Relaxed structures from a DFT study of the gas-phase ligand exchange Zn(C2H5)2 + Al(N(CH3)2)3 → Zn(N(CH3)2)(C2H5) + Al(N(CH3)2)2(C2H5)

They can include metastable forms and fragments. Learned potentials proposed many of the starting structures.

A free molecule (1 Al, 6 C, 17 H and 2 N atoms, singlet), relaxed in ωB97X-D3(BJ):
26
pbc="F F F"
Al -0.087 -0.076 0.313
C -0.951 -1.634 1.123
H -0.349 -2.008 1.969
H -1.906 -1.307 1.576
C -1.223 -2.773 0.124
H -1.833 -2.43 -0.728
H -1.758 -3.622 0.585
H -0.287 -3.174 -0.299
C 2.395 -0.313 1.666
H 2.616 0.136 2.655
H 3.365 -0.463 1.152
H 1.959 -1.309 1.844
N 1.493 0.515 0.888
C 2.031 1.841 0.662
H 2.297 2.334 1.618
H 1.295 2.484 0.156
H 2.95 1.822 0.041
C -0.282 1.594 -2.034
H -0.465 1.216 -3.059
H -0.665 2.634 -1.999
H 0.808 1.633 -1.89
N -0.906 0.744 -1.041
C -2.326 0.575 -1.281
H -2.777 -0.085 -0.523
H -2.526 0.127 -2.275
H -2.869 1.541 -1.244

The products' complex (1 Al, 10 C, 28 H, 3 N and 1 Zn atoms, singlet), relaxed in ωB97X-D3(BJ):
43
pbc="F F F"
Zn -0.297 -0.028 1.872
C -0.392 -0.448 3.788
H -1.372 -0.906 4.008
H -0.383 0.501 4.354
C 0.739 -1.362 4.282
H 0.677 -1.566 5.366
H 0.726 -2.34 3.771
H 1.734 -0.922 4.095
C -1.209 -1.619 -1.389
H -1.436 -2.286 -0.535
H -2.199 -1.338 -1.798
C -0.431 -2.393 -2.467
H -0.233 -1.754 -3.344
H -0.963 -3.289 -2.832
H 0.552 -2.734 -2.101
Al -0.27 0.034 -0.861
C 1.612 0.951 -2.806
H 2.201 0.165 -2.304
H 2.241 1.866 -2.836
H 1.473 0.624 -3.859
N 0.357 1.165 -2.125
C -0.496 2.097 -2.824
H -1.482 2.172 -2.333
H -0.684 1.795 -3.876
H -0.069 3.122 -2.857
C 1.627 -1.781 0.468
H 0.805 -2.503 0.365
H 2.139 -1.98 1.427
H 2.353 -1.974 -0.344
N 1.113 -0.411 0.414
C 2.212 0.545 0.587
H 1.849 1.577 0.471
H 2.684 0.447 1.582
H 3.002 0.395 -0.17
C -1.153 2.406 0.592
H -1.512 2.769 1.574
H -0.085 2.65 0.499
H -1.684 2.98 -0.188
N -1.37 0.963 0.437
C -2.803 0.663 0.469
H -3.337 1.152 -0.367
H -3.266 1.012 1.411
H -2.97 -0.42 0.386

The products' complex (1 Al, 10 C, 28 H, 3 N and 1 Zn atoms, singlet), relaxed in ωB97X-D3(BJ):
43
pbc="F F F"
Zn -0.334 -1.344 1.269
C -0.484 -2.908 2.446
H -1.004 -3.717 1.904
H -1.152 -2.649 3.288
C 0.863 -3.414 2.983
H 1.536 -3.726 2.166
H 1.397 -2.634 3.552
H 0.752 -4.283 3.656
C 0.487 -0.62 -2.305
H 0.327 -1.702 -2.133
H 1.565 -0.528 -2.538
C -0.322 -0.156 -3.528
H -1.409 -0.26 -3.368
H -0.081 -0.715 -4.449
H -0.141 0.911 -3.74
Al 0.112 0.485 -0.713
C 2.453 -0.88 0.394
H 3.261 -0.211 0.041
H 2.836 -1.434 1.27
H 2.247 -1.606 -0.406
N 1.242 -0.128 0.729
C 1.514 0.8 1.831
H 1.785 0.263 2.759
H 0.634 1.428 2.035
H 2.348 1.482 1.588
C -1.019 3.019 -1.377
H -0.81 3.438 -2.384
H -1.899 2.363 -1.483
H -1.321 3.872 -0.732
N 0.104 2.289 -0.838
C 1.311 3.08 -0.807
H 2.17 2.47 -0.48
H 1.237 3.942 -0.111
H 1.573 3.495 -1.804
C -2.238 0.788 0.988
H -2.893 0.256 1.702
H -1.524 1.402 1.557
H -2.872 1.483 0.41
N -1.527 -0.148 0.108
C -2.486 -0.898 -0.705
H -3.194 -1.465 -0.072
H -3.081 -0.226 -1.351
H -1.961 -1.612 -1.355
